Calculated properties

When PbPtPu (F-43m) is calculated with r²SCAN, the maximum on-site magnetic moment is 4.79 μ_B, the volume magnetization μ0M is 0.00 T, the magnitude of the spin polarization at the Fermi level is 0.0 % and the energy gain of the FM state over the most stable alternative spin configuration is -65 meV per magnetic atom.

When Ni6Mg4Gd5La3 (Cm) is calculated with r²SCAN, the maximum on-site magnetic moment is 7.17 μ_B and the magnitude of the spin polarization at the Fermi level is 0.0 %.

We ran r²SCAN on Mn4ON2 (P4_2/nmc) and found that its maximum on-site magnetic moment is 3.81 μ_B, its volume magnetization μ0M is 0.00 T and its energy gain of the FM state over the most stable alternative spin configuration is -450 meV per magnetic atom.

When Pt3Pd2NiFe2 (Pmmm) is calculated with r²SCAN, the maximum on-site magnetic moment is 3.51 μ_B, the volume magnetization μ0M is 1.00 T, the magnitude of the spin polarization at the Fermi level is 50 % and the energy gain of the FM state over the most stable alternative spin configuration is 41 meV per magnetic atom.

We ran r²SCAN+rVV10 on FeCuK2Br6 (P2_1/c) and found that its maximum on-site magnetic moment is 3.81 μ_B, its volume magnetization μ0M is 0.00 T and its energy gain of the FM state over the most stable alternative spin configuration is -77 meV per magnetic atom.

We ran r²SCAN on ScCoSi (P-62m) (remark: the magnetic order is undecided) and found that its maximum on-site magnetic moment is 1.36 μ_B, its volume magnetization μ0M is 0.00 T and its magnitude of the spin polarization at the Fermi level is 0.0 %.

When CsAgF5 (P4/nmm) is calculated with r²SCAN, the maximum on-site magnetic moment is 0.14 μ_B, the volume magnetization μ0M is 0.00 T and the energy gain of the FM state over the most stable alternative spin configuration is -18 meV per magnetic atom.

We ran r²SCAN on MnVGe (P-62m) and found that its maximum on-site magnetic moment is 3.40 μ_B, its volume magnetization μ0M is 0.44 T and its magnitude of the spin polarization at the Fermi level is 59 %.

When CoLi2OS (Pmc2_1) is calculated with r²SCAN, the maximum on-site magnetic moment is 2.26 μ_B, the volume magnetization μ0M is 0.00 T and the energy gain of the FM state over the most stable alternative spin configuration is -60.2 meV per magnetic atom.

When Li5Fe3S7 (R3) is calculated with r²SCAN+rVV10, the maximum on-site magnetic moment is 3.47 μ_B, the volume magnetization μ0M is 0.00 T and the energy gain of the FM state over the most stable alternative spin configuration is -425 meV per magnetic atom.

When V2LaCaO6 (Imm2) is calculated with r²SCAN, the maximum on-site magnetic moment is 1.09 μ_B, the volume magnetization μ0M is 0.00 T, the magnitude of the spin polarization at the Fermi level is 0.0 % and the energy gain of the FM state over the most stable alternative spin configuration is -22 meV per magnetic atom.

When MoBr2Cl (Pmmn) is calculated with r²SCAN+rVV10, the maximum on-site magnetic moment is 1.75 μ_B, the volume magnetization μ0M is 0.00 T and the energy gain of the FM state over the most stable alternative spin configuration is -533.9 meV per magnetic atom.

When MnLaBaO4 (P4/nmm) is calculated with r²SCAN+U+rVV10, the maximum on-site magnetic moment is 3.49 μ_B, the volume magnetization μ0M is 0.46 T, the magnitude of the spin polarization at the Fermi level is 100 % and the energy gain of the FM state over the most stable alternative spin configuration is 5 meV per magnetic atom.

We ran r²SCAN on FeMnTlS3 (C222_1) and found that its maximum on-site magnetic moment is 3.55 μ_B, its volume magnetization μ0M is 0.00 T and its energy gain of the FM state over the most stable alternative spin configuration is -546 meV per magnetic atom.

When Ni3Sr6N (P-3m1) is calculated with r²SCAN, the maximum on-site magnetic moment is 0.46 μ_B, the volume magnetization μ0M is 0.00 T, the magnitude of the spin polarization at the Fermi level is 0.0 % and the energy gain of the FM state over the most stable alternative spin configuration is -5 meV per magnetic atom.

We ran r²SCAN+U on MnPb2F6 (C2/m) and found that its maximum on-site magnetic moment is 4.16 μ_B, its volume magnetization μ0M is 0.00 T and its energy gain of the FM state over the most stable alternative spin configuration is -25 meV per magnetic atom.

When Cr3K2F9 (P1) is calculated with r²SCAN+U, the maximum on-site magnetic moment is 3.04 μ_B, the volume magnetization μ0M is 0.64 T and the energy gain of the FM state over the most stable alternative spin configuration is 8 meV per magnetic atom.

We ran r²SCAN on Ni2CoAlSe4 (P1) and found that its maximum on-site magnetic moment is 2.22 μ_B, its volume magnetization μ0M is 0.00 T, its magnitude of the spin polarization at the Fermi level is 100 % and its energy gain of the FM state over the most stable alternative spin configuration is -62.1 meV per magnetic atom.

We ran r²SCAN+U on FeLiSi2O6 (Cc) and found that its maximum on-site magnetic moment is 3.85 μ_B, its volume magnetization μ0M is 0.00 T and its energy gain of the FM state over the most stable alternative spin configuration is -13 meV per magnetic atom.

When Rb2FeI4 (P-1) is calculated with r²SCAN+U, the maximum on-site magnetic moment is 3.59 μ_B, the volume magnetization μ0M is 0.00 T and the energy gain of the FM state over the most stable alternative spin configuration is -1 meV per magnetic atom.

We ran r²SCAN on IrLiNa3O4 (P-1) and found that its maximum on-site magnetic moment is 1.18 μ_B, its volume magnetization μ0M is 0.00 T and its energy gain of the FM state over the most stable alternative spin configuration is -9 meV per magnetic atom.

When Cr3O5 (C2/c) is calculated with PBE, the maximum on-site magnetic moment is 2.05 μ_B, the volume magnetization μ0M is 0.00 T and the energy gain of the FM state over the most stable alternative spin configuration is -1 meV per magnetic atom.

We ran r²SCAN on PdBa2O2F2 (I4/mmm) and found that its maximum on-site magnetic moment is 0.09 μ_B and its volume magnetization μ0M is 0.02 T.

We ran r²SCAN on LiTiN2 (I-42d) and found that its maximum on-site magnetic moment is 0.41 μ_B, its volume magnetization μ0M is 0.23 T, its magnitude of the spin polarization at the Fermi level is 100 % and its energy gain of the FM state over the most stable alternative spin configuration is 24 meV per magnetic atom.

We ran r²SCAN on NaRuO2 (Fd-3m) and found that its maximum on-site magnetic moment is 0.69 μ_B, its volume magnetization μ0M is 0.27 T, its magnitude of the spin polarization at the Fermi level is 100 % and its energy gain of the FM state over the most stable alternative spin configuration is 50 meV per magnetic atom.

When FeMn3 (P6_3/mmc) is calculated with PBE, the maximum on-site magnetic moment is 0.56 μ_B, the volume magnetization μ0M is 0.00 T, the magnitude of the spin polarization at the Fermi level is 0.0 % and the energy gain of the FM state over the most stable alternative spin configuration is -1 meV per magnetic atom.

We ran r²SCAN on Ni2UB2C (I4/mmm) and found that its maximum on-site magnetic moment is 1.63 μ_B, its volume magnetization μ0M is 0.00 T, its magnitude of the spin polarization at the Fermi level is 0.0 % and its energy gain of the FM state over the most stable alternative spin configuration is -72 meV per magnetic atom.

We ran r²SCAN on Mn2Cs2AsN (P4mm) and found that its maximum on-site magnetic moment is 3.35 μ_B, its volume magnetization μ0M is 0.00 T, its magnitude of the spin polarization at the Fermi level is 0.0 % and its energy gain of the FM state over the most stable alternative spin configuration is -412.3 meV per magnetic atom.

When Mn3BaO6 (C2/m) is calculated with r²SCAN, the maximum on-site magnetic moment is 3.17 μ_B, the volume magnetization μ0M is 0.39 T, the magnitude of the spin polarization at the Fermi level is 34 % and the energy gain of the FM state over the most stable alternative spin configuration is -21 meV per magnetic atom.

We ran r²SCAN+U on CrVO3(PO4) (P1) and found that its maximum on-site magnetic moment is 1.72 μ_B, its volume magnetization μ0M is 0.20 T and its energy gain of the FM state over the most stable alternative spin configuration is 5 meV per magnetic atom.

When gadolinium gallium garnet (Ga5Gd3O12) is calculated with r²SCAN (remark: the magnetic order is undecided), the maximum on-site magnetic moment is 6.88 μ_B, the volume magnetization μ0M is 0.00 T and the energy gain of the FM state over the most stable alternative spin configuration is 0.0 meV per magnetic atom.

When Mo2VS4 (P-1) is calculated with r²SCAN, the maximum on-site magnetic moment is 2.12 μ_B, the volume magnetization μ0M is 0.00 T and the energy gain of the FM state over the most stable alternative spin configuration is -162 meV per magnetic atom.